First-principles data

| Formula | Space group | System | Method | Work function [eV] |
|---|---|---|---|---|
| ErNiGe | Pnma | (101) surface, no spin | r²SCAN | 3.13 |